Calculated properties

Calculations on dinickel germanide in #194 (+1% biaxial strain in the (11-20) plane) with HISS yield a mean density of states in a window of roughly ±0.2 eV centred on EF of 0.359 states/eV per atom, a strain-induced change in total energy of 1.535 meV atom⁻¹ and a direction-averaged in-plane stress σip (positive for tension) of 2.217 GPa. Calculations on ScCdPt4 in #216 with HSE06 yield a mean density of states in a window of roughly ±0.2 eV centred on EF of 0.332 states/eV per atom, an isotropic shear modulus μ (Hill approximation) of 61.91 GPa, a Hill-averaged Young's modulus of 167.5 GPa, a stiffness matrix element C11 of 247.1 GPa, a stiffness matrix element C12 of 160.9 GPa and a stiffness matrix element C44 of 78.93 GPa. With rSCAN, we obtain for Re3Si4 in I4/mmm (at 4 GPa) a mean density of states in a window of roughly ±0.2 eV centred on EF of 0.380 states/eV per atom. With TASK, we obtain for TaCo2B2 in #139 (-1.5% biaxial strain in the (110) plane) a mean density of states in a window of roughly ±0.2 eV centred on EF of 0.443 states/eV per atom. With mTASK, we obtain for Ce2O2S in P-3m1 a mean density of states in a window of roughly ±0.2 eV centred on EF of 0.409 states/eV per atom, a spin polarization near EF of 100 % and a largest atomic spin magnetic moment of 0.949 μ_B. Calculations on Pt2B in #194 (+2.25% biaxial strain in the (0001) plane, other dimensions held) with r2SCAN+SOC yield a mean density of states in a window of roughly ±0.2 eV centred on EF of 0.535 states/eV per atom, a strain-induced change in total energy of 18.62 meV atom⁻¹ and a direction-averaged in-plane stress σip (positive for tension) of 9.794 GPa. Calculations on tantalum monoxide in #129 (on the lattice of VO) with LDA (VWN) yield a mean density of states in a window of roughly ±0.2 eV centred on EF of 0.365 states/eV per atom and a mean Fermi speed of 6.878 10⁵ m/s. Calculations on BaSrAg2Zn2 in P-3m1 with MS-B86bl (remark: doubtful) yield a mean density of states in a window of roughly ±0.2 eV centred on EF of 0.630 states/eV per atom.